First-principles data

- Mn(BH4)2 (#142): r2SCAN quadrupole coupling size (B) 0.387 MHz, highest NQR line (B) 0.194 MHz
- Sc2FeZn (#123): r2SCAN nearest neighbours (Sc–Fe) 2.80 Å, nearest neighbours (Sc–Zn) 2.89 Å
- La2Nb2O5Se2 (#139): r2SCAN nearest neighbours (Nb–O) 1.89 Å, nearest neighbours (La–O) 2.58 Å, nearest neighbours (Nb–Se) 2.86 Å
- Sr3P2 (#122): r²SCAN+rVV10 gap slope with pressure -51.5 meV/GPa, computed gap slope with log volume 1.94 eV, hydrostatic bulk modulus 37.6 GPa
- Ba2InSn3 (Fmmm): r2SCAN wavelength (dip in reflectance) 480 nm, reflectance (dip in reflectance) 42 %
- K2LiGaBi2 (Ibam): r²SCAN+rVV10 elastic constant (C11) 44.6 GPa, elastic constant (C12) 14.9 GPa, elastic constant (C13) 7.8 GPa, elastic constant (C22) 33.1 GPa, elastic constant (C23) 12.3 GPa, elastic constant (C33) 44.3 GPa
- La4MgAg3 (#47): r2SCAN volume 28.6 Å³/atom
- Rb4TlLa3S8 (R-3m): r²SCAN+rVV10 shifted to the HSE06 gap computed onset above band gap 0.18 eV, onset of direct absorption at 10 per μm 2.43 eV, direct absorption at 589 nm 6.3 per μm, efficiency of an ideal solar cell 0.5 μm thick by direct absorption 26.9 %